MnNi2S6 (C2/m), sheet, 1 layer by HISS → valence band maximum below the vacuum level 6.20 eV